DFT results

a bilayer of MoSSe (S-Mo-Se from the bottom) on MoSSe (Se-Mo-S from the bottom) in AbA BcB stacking, under a vertical pressure of 4 GPa, sites lettered from the bottom, anions in capitals by rev-vdW-DF2 with spin-orbit coupling (remark: not checked against measurements) => VBM at Γ relative to the vacuum level above -4.599 eV, fraction of the VBM probability density in layer 1 from the bottom 46 %, fraction of the VBM probability density in layer 2 from the bottom 54 %, vacuum-aligned CBM at K (top-side vacuum reference) -4.023 eV, layer 1 contribution to the CBM (layers counted from the bottom) 100 %, layer 2 contribution to the CBM (layers counted from the bottom) 0.00 %